Computed values

Ba2MgS2Br2 in No. 139 by r²SCAN => energy of formation -2.3 eV per atom
Ba2GeTe4 in P21/m by PBEsol => volume 37 Å³ per atom
Pb2GeO4 (lead orthogermanate) in No. 1 by DSH+SOC => theoretical smallest direct gap 3.226 eV
MgRh5 in P-62m, on the lattice of MgCu5 by HSE06 => theoretical band gap 0.0 eV
Mg3HgS4 in P-43m, -2.25% uniaxial strain along [001], other dimensions held by DD-r2SCANH => theoretical band gap 3.6 eV
LiRuF6 in No. 149, (11-20) biaxial strain, ε = +2% by PBEsol => net moment 0.4 μB per atom
LaBiIn2O6 in No. 44 by r²SCAN => mean electron mass 0.88 electron masses
Cu5SnSb in No. 123 by PET-OMat-S (machine-learned potential) => bulk modulus 92 GPa
CaMgZn2Al in I-4m2, -0.75% biaxial strain in the (001) plane by HSE06 (remark: without LO-TO splitting) => top optical phonon 264 cm⁻¹
NaAg4Cl5 in I4/mmm, +0.75% uniaxial strain along [001] by rev-vdW-DF2 => theoretical band gap 1.0 eV
Mg3Au2Ag in P4/mmm, on the lattice of Mg3Ir2Ag by LDA (VWN) => density of states within about 0.2 eV of the Fermi level 0.254 states/eV per atom
CdHgZn4S2Te4 in C222 by PET-MAD-S 1.6 (machine-learned potential) => volume 27 Å³ per atom